1. Hf$_{3}$ZrGe$_{4}$Sb$_{4}$ [I4mm]: AM05 volume 20.5 Å³/atom
2. Sc$_{3}$CuGa$_{2}$AlGe$_{2}$ [Amm2]: r2SCAN formation energy -0.67 eV/atom
3. Pb4AsSbBr2 [P2/m]: PET-OMat-S (machine-learned potential) (remark: without LO-TO splitting) highest zone-center phonon frequency 134 cm-1
4. Ba2Zn3 [Immm]: r2SCAN formation energy -0.21 eV/atom